RuY2LaCa (space group P4/mmm, no. 123) was studied in DFT-r2SCAN, where its L* equals 75, its redness (a*) equals 9, its CIELAB yellow-blue coordinate b* equals -4 and its C* (CIELAB color) equals 10.

Within DFT-r2SCAN, TcNb2Ta2 (space group I4/mmm, no. 139) is found to have an interband ε2 averaged over 800–2500 nm of 35.

Within DFT-r2SCAN, NbZrYN3 (space group P21/m, no. 11) is found to have a bare intraband plasma frequency ħω_p of 2.52 eV, a minimum unscreened plasma energy over polarizations of 1.70 eV, an energy of the lowest plasmon mode of 13.94 eV, a solar-weighted absorptance of an optically thick sample of 61 %, a luminous transmittance of a 10 nm thick film of 47 % and a hyperbolic window width of 0.00 eV.

Within r²SCAN+rVV10, Th7Te12 (space group P-6) is found to have an average Th Bader charge of 1.84 e and an average Te Bader charge of -1.07 e.

IrMgLaGe2 (space group I-4m2, no. 119) was studied in DFT-r2SCAN, where its elastic modulus c11 equals 171 GPa, its elastic modulus c12 equals 72.6 GPa, its elastic modulus c13 equals 74.3 GPa, its elastic modulus c33 equals 182 GPa, its elastic modulus c44 equals 72.0 GPa and its elastic modulus c66 equals 59.1 GPa.

Within DFT-r2SCAN, Sc3Pd4Ge2Si2 (space group Immm) is found to have an interband ε2 averaged over 800–2500 nm of 19.

Within r²SCAN+rVV10, C30H32N6NiO4P2S4 (space group P-1) is found to have a net magnetization of 0.03 μB/atom.

Within DFT-r2SCAN, Ca2GeN (space group Cmcm) is found to have a L* of 75, a redness (a*) of -3, a CIELAB yellow-blue coordinate b* of 12 and a C* (CIELAB color) of 13.